[PBEsol] orthorhombic ordered TiSi₀.₅Ge₀.₅ (space group Pmma), under biaxial strain of -1% in the (010) plane: mean density of states in a window of roughly ±0.2 eV centred on EF = 0.540 states/eV per atom, strain-induced change in total energy = 1.377 meV atom⁻¹, average in-plane stress (tensile positive) = -1.236 GPa
[PET-OMat-S (machine-learned potential)] Li2AgAlN2 (space group Pmn21), at 12 GPa: mean atomic volume = 10 Å³/atom
[r²SCAN] L12 AuCu3 (space group Pm-3m): mean density of states in a window of roughly ±0.2 eV centred on EF = 0.279 states/eV per atom, ⟨vF⟩ = 8.798 10⁵ m/s
[SevenNet-0 (machine-learned potential)] monoclinic Li₂Au₃F₆ (space group C2/m): formation energy from the elements = -1.4 eV atom⁻¹
[optB88-vdW] trigonal SnWS₂Se₂ (space group P3m1): formation energy from the elements = -0.3 eV atom⁻¹
[rSCAN] rhombohedral CoSnS₃ (space group R3c), ferromagnetically ordered (remark: doubtful: it includes the strain energy of another functional's geometry): formation energy from the elements = -0.4 eV atom⁻¹
[r²SCAN] cubic KNbO₃, under biaxial strain of -1% in the (001) plane: calculated energy band gap = 2.0 eV
[LDA] rhombohedral ordered Ge₀.₉Si₀.₁ (space group R3m), -1% [112̄0] uniaxial strain: strain-induced change in total energy = 0.944 meV atom⁻¹, uniaxial stress (+ tensile, − compressive) = -1.370 GPa
[PBE] monoclinic Si₂GeSb₄ (space group P2₁/m): formation energy from the elements = 0.3 eV atom⁻¹
[PBE] orthorhombic TaNbRu₅Co (space group Immm): maximum distance from Ta to its first-shell neighbors = 2.732 Å
[PBE+D3(BJ)] monoclinic W₃ReS₂Se₆ (space group Pm): mean atomic volume = 19 Å³/atom
[SevenNet-0 (machine-learned potential)] tetragonal WReO₆ (space group P4/mmm), under biaxial strain of -1.2% in the (001) plane: strain-induced change in total energy = 8.411 meV atom⁻¹, average in-plane stress (tensile positive) = -8.284 GPa
[PET-OMat-S (machine-learned potential)] AlFe3O6 (space group R3): mean atomic volume = 10 Å³/atom
[PET-OMat-S (machine-learned potential)] Li2PdO2 (space group Immm), +2% biaxial strain in the (100) plane: frequency of the lowest Γ-point optical mode (negative values denote imaginary frequencies) = 213.1 1/cm
[HSE06@PBE] monoclinic W₂Mo₂SSe₇ (space group Pm), under biaxial strain of +1.5% in the (001) plane: calculated energy band gap = 1.3 eV
[HSE06@PBE] 4H-SiC: calculated smallest direct gap = 4.411 eV; vs observed: SiC (3C, F-43m): smallest direct gap = 6.0 eV (298 K)